Calculated properties

At the r2SCAN+rVV10 level, a free-standing (101) slab of polar orthorhombic (Pca21) Hf0.5Zr0.5O2 with 8 cation layers (P along c, Hf and Zr ordered on alternate planes, F substituted for 2 O per 37 Å² on each face, 2 F per O removed) (remark: not checked against measurements; includes the effect of the field from its faces' net charge; it may have no barrier to the lower form; only metastable) shows an excess stress per surface in the direction of the 5.04 Å cell edge (positive values tensile) of -2.34 N/m, a half the slab's total excess 2D stress perpendicular to the 5.04 Å lattice vector (tensile positive) of -1.76 N/m and a per-face excess shear stress magnitude along the 5.04 Å cell vector of 0.15 N/m.